Simulation summary

- Ga-terminated GaAs(001)/Al2O3 heterostructure, added Mg atom (bonded to 3 O at 1.95 to 2.08 Å and 1 As at 2.50 Å; at the interface) at a Ga dangling bond (backed by two As and one O) with Mg in place of the Ga (charge 0; at the interface) in a stack: r²SCAN ΔSCF on HSE06 geometries (remark: atoms' shifts narrowly missed their lab check; one small model of the interface; includes a wider rearrangement of the stack; atoms move off their sites; the defect has rebonded away from its first site) Mg 2p BE referenced to the GaAs VBM (calibrated to a single experimental peak) 49.65 eV